DFT results

compound & space group & system & method & remark & result \\
\hline
zinc-blende AlP & F-43m & Ni on Al's site & r²SCAN & this charge state isn't settled & nearest-neighbour Ni–P distance, charge state +2 2.23 angstrom; off-center distance of the Ni dopant, charge state +2 0.00 angstrom \\
zinc-blende InP & F-43m & Ni on In's site & HSE06 & - & nearest-neighbour Ni–P distance, charge state 0 2.35 angstrom; off-center distance of the Ni dopant, charge state 0 0.09 angstrom; nearest-neighbour Ni–P distance, charge state -1 2.36 angstrom; off-center distance of the Ni dopant, charge state -1 0.08 angstrom \\
zinc-blende GaP & - & $\mathrm{Ni_{i}}$ defect & HSE06 & - & nearest-neighbour Ni–P distance, charge state +1 2.25 angstrom \\
c-BP & - & $\mathrm{Ni_{B}}$ defect & HSE06 & - & nearest-neighbour Ni–P distance, charge state -2 2.07 angstrom; off-center distance of the Ni dopant, charge state -2 0.10 angstrom \\